First-principles data

formula	system	theory	remark	result
Si$_{3}$N$_{4}$ in non-crystalline form	reaction Si-N + HF → Si-F + H-N of one molecule with one Si-N bond, lowest found in a search over such bonds	rev-vdW-DF2 on r2SCAN+rVV10 geometries	barely checked against measurements; a learned potential made the glass; probably about 0.2 eV too low, to judge by coupled cluster on molecules; the molecule may have easier ways to react; the attacked bond doesn't fully break	saddle-point energy (isolated molecule + pristine glass taken as zero) -0.23 eV
gaseous AsHPh	name: hydrido(phenyl)arsenic	ωB97X-D3(BJ)	-	r(As-H) (center to ligand) 1.524 Å; r(As-C) (center to ligand) 1.916 Å; C-As-H bond angle 95 degrees
reaction MgHCl(g) + e⁻ → MgH(g) + Cl⁻(g)	-	B2GP-PLYP-D3(BJ)//ωB97X-D3(BJ)	not checked against measurements	E$_{th}$ (thermochemical, 0 K) 1.32 eV
(0001)-oriented α-quartz (SiO$_{2}$) with 9.7 × 10¹⁴ geminal surface hydroxyls per cm²	etch step (*O)2Si(OH)2 + H2O(g) + H2O(g) → (*O)Si(OH)3 + *OH + H2O(g) (H2O breaking the Si-O back bond, with a second H2O as the proton's relay), 1.44 nm² cell	HSE06-D3(BJ)//r2SCAN+rVV10	-	calculated band gap of the thin slab before the reaction step, including surface states 7.64 eV; energy of the highest occupied state of the initial slab, referenced to vacuum -9.30 eV; E$_{LUMO}$ − E$_{vac}$ of the slab before reaction -1.66 eV; calculated HOMO–LUMO gap of the thin slab after the step (including surface states, any gaseous product removed) 7.55 eV; highest occupied orbital energy ε$_{HOMO}$ of the slab relative to E$_{vac}$ (post-step, any volatile product removed) -9.15 eV; bottom of the slab's unoccupied states relative to vacuum at the end of the step, with any evolved gas removed -1.60 eV